DFT results

α-Al2O3 (R-3c), Ga on Al's site next to a vacancy of O, net spin 1 μB at charge -1 and 0 μB at charge -2 by HISS + one-dimensional multiphonon theory with HSE06 coupling (remark: depends on where the coupling is taken; such values missed their lab check badly, and real capture can be far faster) => direct multiphonon capture cross-section at 300 K (electron capture at charge -1) 1.5e-16 cm²
diamond cubic Si (Fd-3m), B on Si's site next to interstitial Fe, net spin 4 μB at charge +1 and 3 μB at charge 0 by DD-r2SCAN + one-dimensional multiphonon theory with HSE06 coupling (remark: the carrier changes its orbital on the way; such values missed their lab check badly, and real capture can be far faster) => direct multiphonon capture cross-section at 300 K (hole capture at charge 0) 6.6e-16 cm²
m-ZrO2, Pt substitutional on Zr, net spin moment: 1 μB for charge -3, 0 μB for charge -4, metastable defect configuration for charge -3 by r2SCAN + one-dimensional multiphonon theory with HSE06 coupling (remark: it has rearranged away from the named sites; one charge is never the lowest (negative U); the repulsion is overstated; such values missed their lab check badly, and real capture can be far faster) => direct multiphonon capture cross-section at 300 K (electron capture at charge -3) 1.9e-20 cm²
cubic Y2O3 (Ia-3), Zr substitutional on Y, Y site, CN = 6 (O), d_avg = 2.28 Å, M = 0 μB (q = +1), 1 μB (q = 0), metastable at q = +1 by r2SCAN + one-dimensional multiphonon theory with HSE06 coupling (remark: from an extrapolated curve; such values missed their lab check badly, and real capture can be far faster) => direct multiphonon capture cross-section at 300 K (electron capture at charge +1) 1.1e-14 cm²
beta-Si3N4 (P63/m), H at an interstitial site neighboring a Ti substitutional on Si, net spin moment: 1 μB for charge 0, 0 μB for charge -1, metastable defect configuration for charge 0 by r2SCAN + one-dimensional multiphonon theory with HSE06 coupling (remark: a lower electronic state was found; one vibration describes it poorly; from an extrapolated curve; other routes probably dominate; such values missed their lab check badly, and real capture can be far faster) => direct multiphonon capture cross-section at 300 K (hole capture at charge -1) 1.3e-16 cm²
zinc-blende AlAs (F-43m), vacancy of As, net spin 1 μB at charge 0 and 0 μB at charge -1 by HISS + one-dimensional multiphonon theory with HSE06 coupling (remark: one charge is never the lowest (negative U); other routes probably dominate; such values missed their lab check badly, and real capture can be far faster) => direct multiphonon capture cross-section at 300 K (electron capture at charge 0) 8e-20 cm²
beta-Ga2O3 (C2/m), Co on Ga's site, on the Ga site with 6 O neighbours at a mean 2.00 Å, net spin 0 μB at charge 0 and 1 μB at charge -1, in a metastable form at charge -1 by DD-r2SCAN + one-dimensional multiphonon theory with HSE06 coupling (remark: the spin is unsure; a lower electronic state was found; a real capture probably passes through an excited state; the host also self-traps holes; other routes probably dominate; such values missed their lab check badly, and real capture can be far faster) => direct multiphonon capture cross-section at 300 K (hole capture at charge -1) 4.4e-22 cm²
α-GaN, F substitutional on N neighboring an As substitutional on N, net spin moment: 0 μB for charge +2, 1 μB for charge +1, metastable defect configuration for charge +2 by HSE06 + one-dimensional multiphonon theory (remark: one charge is never the lowest (negative U); such values missed their lab check badly, and real capture can be far faster) => direct multiphonon capture cross-section at 300 K (hole capture at charge +1) 8e-21 cm², direct multiphonon capture cross-section at 150 K (hole capture at charge +1) 1.9e-22 cm², direct multiphonon capture cross-section at 450 K (hole capture at charge +1) 8.4e-20 cm², direct multiphonon capture coefficient at 300 K (hole capture at charge +1) 8e-14 cm³/s, activation energy of the capture cross-section near 300 K (hole capture at charge +1) 0.15 eV
monoclinic HfO2 (P21/c), O vacancy neighboring a S substitutional on O, O sites: CN = 3 to Hf, d_avg = 2.08 Å, and CN = 3 to Hf, d_avg = 2.08 Å, M = 1 μB (q = +3), 0 μB (q = +2), metastable at q = +3 by HSE06 + one-dimensional multiphonon theory (remark: it has rearranged away from the named sites; one charge is never the lowest (negative U); the carrier changes its orbital on the way; the host also self-traps holes; from an extrapolated curve; other routes probably dominate; the repulsion is overstated; depends on where the coupling is taken; such values missed their lab check badly, and real capture can be far faster) => direct multiphonon capture cross-section at 300 K (hole capture at charge +2) 6e-22 cm², direct multiphonon capture cross-section at 150 K (hole capture at charge +2) 1.6e-23 cm², direct multiphonon capture cross-section at 450 K (hole capture at charge +2) 3.2e-21 cm², direct multiphonon capture coefficient at 300 K (hole capture at charge +2) 4e-15 cm³/s, activation energy of the capture cross-section near 300 K (hole capture at charge +2) 0.12 eV
4H-SiC, Ru at an interstitial site, net spin moment: 1 μB for charge +1, 0 μB for charge 0, metastable defect configuration for charge +1 by r2SCAN + one-dimensional multiphonon theory with HSE06 coupling (remark: one charge is never the lowest (negative U); from an extrapolated curve; other routes probably dominate; depends on where the coupling is taken; such values missed their lab check badly, and real capture can be far faster) => direct multiphonon capture cross-section at 300 K (hole capture at charge 0) 2.7e-18 cm²
Ga1 In1 O4 Zn1 (P2/m), F at an interstitial site neighboring a Si substitutional on Ga, cation-ordered cell, M = 2 μB at charge +2, M = 1 μB at charge +1 by HISS + one-dimensional multiphonon theory with HSE06 coupling (remark: the same atoms are lower as another defect; the pair isn't bound at some charges; from an extrapolated curve; other routes probably dominate; such values missed their lab check badly, and real capture can be far faster) => direct multiphonon capture cross-section at 300 K (electron capture at charge +2) 1.6e-22 cm²
ZB GaAs, H at an interstitial site neighboring a Se substitutional on As, net spin moment: 0 μB for charge +2, 1 μB for charge +1, metastable defect configuration for charge +1 by HSE06 + one-dimensional multiphonon theory (remark: one charge is never the lowest (negative U); the pair isn't bound at some charges; from an extrapolated curve; such values missed their lab check badly, and real capture can be far faster) => direct multiphonon capture cross-section at 300 K (electron capture at charge +2) 3e-13 cm², direct multiphonon capture cross-section at 150 K (electron capture at charge +2) 6e-13 cm², direct multiphonon capture cross-section at 450 K (electron capture at charge +2) 1.8e-13 cm², direct multiphonon capture coefficient at 300 K (electron capture at charge +2) 1.4e-05 cm³/s, activation energy of the capture cross-section near 300 K (electron capture at charge +2) -0.03 eV
tetragonal rutile SnO2, Os substitutional on Sn, total magnetic moment 3 μB for q = +1 and 2 μB for q = 0 by DD-r2SCAN + one-dimensional multiphonon theory with HSE06 coupling (remark: such values missed their lab check badly, and real capture can be far faster) => direct multiphonon capture cross-section at 300 K (electron capture at charge +1) 1e-15 cm²
A-type La2O3, Cu substitutional on La, total magnetic moment 1 μB for q = +1 and 0 μB for q = 0 by DD-r2SCAN + one-dimensional multiphonon theory with HSE06 coupling (remark: it has rearranged away from the named sites; the same atoms are lower as another defect; the host also self-traps holes; from an extrapolated curve; such values missed their lab check badly, and real capture can be far faster) => direct multiphonon capture cross-section at 300 K (hole capture at charge 0) 5.4e-15 cm²
cubic In2O3, In vacancy neighboring a Ga substitutional on In, In sites with 6 O ligands, mean bond length 2.19 Å, and 6 O ligands, mean bond length 2.19 Å, net spin moment 2 μB when the charge is +1 and 1 μB when it is 0 by DD-r2SCAN + one-dimensional multiphonon theory with HSE06 coupling (remark: the same atoms are lower as another defect; the host also self-traps holes; from an extrapolated curve; such values missed their lab check badly, and real capture can be far faster) => direct multiphonon capture cross-section at 300 K (hole capture at charge 0) 1.4e-15 cm²
HfZrO4 (Pc), La on Hf's site, net spin 1 μB at charge 0 and 0 μB at charge -1 by HSE06 + one-dimensional multiphonon theory (remark: the same atoms are lower as another defect; the host also self-traps holes; from an extrapolated curve; near or past the s-wave limit, so it only shows fast capture; such values missed their lab check badly, and real capture can be far faster) => direct multiphonon capture cross-section at 300 K (hole capture at charge -1) 1.7e-13 cm², direct multiphonon capture cross-section at 150 K (hole capture at charge -1) 3.1e-13 cm², direct multiphonon capture cross-section at 450 K (hole capture at charge -1) 1.2e-13 cm², direct multiphonon capture coefficient at 300 K (hole capture at charge -1) 1.3e-06 cm³/s, activation energy of the capture cross-section near 300 K (hole capture at charge -1) -0.02 eV
tetragonal SrTiO3 (I4/mcm), vacancy of Ti, net spin 0 μB at charge 0 and 1 μB at charge -1, in a metastable form at charge 0 by HISS + one-dimensional multiphonon theory with HSE06 coupling (remark: a lower electronic state was found; one charge is never the lowest (negative U); depends on the cell's size; may include a distortion of the host itself; other routes probably dominate; such values missed their lab check badly, and real capture can be far faster) => direct multiphonon capture cross-section at 300 K (hole capture at charge -1) 8.5e-19 cm²
zincblende GaP (F-43m), Ta substitutional on Ga, total magnetic moment 2 μB for q = 0 and 1 μB for q = -1 by HSE06 + one-dimensional multiphonon theory (remark: the spin is unsure; such values missed their lab check badly, and real capture can be far faster) => direct multiphonon capture cross-section at 300 K (electron capture at charge 0) 3e-15 cm², direct multiphonon capture cross-section at 150 K (electron capture at charge 0) 5.3e-15 cm², direct multiphonon capture cross-section at 450 K (electron capture at charge 0) 2.1e-15 cm², direct multiphonon capture coefficient at 300 K (electron capture at charge 0) 5.7e-08 cm³/s, activation energy of the capture cross-section near 300 K (electron capture at charge 0) -0.02 eV
zincblende GaSb (F-43m), Ni substitutional on Ga, total magnetic moment 2 μB for q = -1 and 1 μB for q = -2 by DD-r2SCAN + one-dimensional multiphonon theory with HSE06 coupling (remark: from an extrapolated curve; other routes probably dominate; such values missed their lab check badly, and real capture can be far faster) => direct multiphonon capture cross-section at 300 K (hole capture at charge -2) 2.8e-24 cm²
rutile TiO2, Pt substitutional on Ti, total magnetic moment 1 μB for q = +1 and 0 μB for q = 0 by r2SCAN + one-dimensional multiphonon theory with HSE06 coupling (remark: depends on the cell's size; other routes probably dominate; such values missed their lab check badly, and real capture can be far faster) => direct multiphonon capture cross-section at 300 K (electron capture at charge +1) 8.2e-23 cm²
alpha-quartz SiO2 (P3221), C on O's site next to interstitial K, net spin 2 μB at charge +1 and 1 μB at charge 0, in a metastable form at charge +1 by DD-r2SCAN + one-dimensional multiphonon theory with HSE06 coupling (remark: one vibration describes it poorly; the carrier changes its orbital on the way; from an extrapolated curve; such values missed their lab check badly, and real capture can be far faster) => direct multiphonon capture cross-section at 300 K (hole capture at charge 0) 3.6e-18 cm²
wurtzite AlN, N vacancy neighboring a Ge substitutional on Al, total magnetic moment 0 μB for q = -2 and 1 μB for q = -3 by r2SCAN + one-dimensional multiphonon theory with HSE06 coupling (remark: such values missed their lab check badly, and real capture can be far faster) => direct multiphonon capture cross-section at 300 K (electron capture at charge -2) 7.6e-20 cm²
h-BN (P63/mmc), N on B's site, net spin 0 μB at charge 0 and 1 μB at charge -1 by r2SCAN + one-dimensional multiphonon theory with HSE06 coupling (remark: the same atoms are lower as another defect; one vibration describes it poorly; such values missed their lab check badly, and real capture can be far faster) => direct multiphonon capture cross-section at 300 K (electron capture at charge 0) 3.5e-22 cm²
zincite (ZnO), Zn vacancy neighboring a Ga substitutional on Zn, total magnetic moment 2 μB for q = +1 and 1 μB for q = 0 by HISS + one-dimensional multiphonon theory with HSE06 coupling (remark: from an extrapolated curve; near or past the s-wave limit, so it only shows fast capture; such values missed their lab check badly, and real capture can be far faster) => direct multiphonon capture cross-section at 300 K (hole capture at charge 0) 3.5e-14 cm²
α-quartz GeO2, H at an interstitial site, total magnetic moment 0 μB for q = +1 and 1 μB for q = 0 by DD-r2SCAN + one-dimensional multiphonon theory with HSE06 coupling (remark: one charge is never the lowest (negative U); from an extrapolated curve; other routes probably dominate; near or past the s-wave limit, so it only shows fast capture; such values missed their lab check badly, and real capture can be far faster) => direct multiphonon capture cross-section at 300 K (electron capture at charge +1) 1.6e-13 cm²